Within HSE06, ZnB2O4 (C2/c) is found to have a minimum optical phonon frequency ω_min at the Γ point (imaginary modes negative) of 125.0 cm^-1.